Computed values

Task: estimate the r²SCAN result for Ti2CoNi5 [Pbam].
Answer: volume 11 Å³ per atom